{"formula": "AlInSe3", "sg": "R3c", "xc": "PBEsol", "remark": "doubtful: the gap is so narrow that the bands may be inverted", "hole effective mass (harmonic mean over directions) [m_0]": 0.497}
{"formula": "LiCl", "case": "film with its surfaces parallel to the (10-10) planes, about 14 Å thick, with Br for the outermost Cl", "xc": "PBE", "mean nearest-neighbour (NN) spacing [angstrom]": 2.376, "vertical height h between the lowest and highest atoms [angstrom]": 11.94, "nearest-neighbour distance from a substitution site to the rest of the slab [angstrom]": 2.413}
{"formula": "Sb2S3", "sg": "C2/m", "case": "sheet, 1 layer", "xc": "LDA", "CBM depth below vacuum [eV]": 5.0}
{"formula": "MgZnSe2", "sg": "P3m1", "xc": "HSE06@PBE", "theoretical E_gap [eV]": 2.7}